DFT results

As4 Au3 Ca2 (P4mm, tetragonal) / mBEEF / average DOS within approximately ±0.2 eV of the Fermi level: 0.413 states/eV per atom